DFT results

1. AgLiS (Cmcm): PBEsol (remark: without LO-TO splitting) highest Γ-point phonon frequency 409 cm-1
2. AuInTe2 (I4/mcm): revPBE N(E) within ~0.4 eV of EF 0.573 states/eV per atom
3. germanium(II) sulfide, 2D slab: PBE in-plane ⟨Y2D⟩ 18.01 N/m
4. Ag3Cu3Sn2 (Pm), -1.6% [001] uniaxial strain: PBEsol longest Sn–X distance (X = first-shell neighbor) 3.016 Å, average transverse strain 0.596 %